Computed values

indium(101) on a β-silicon nitride-structured silicon nitride (0001) substrate by r2SCAN+rVV10 -> spacing 2.32 Å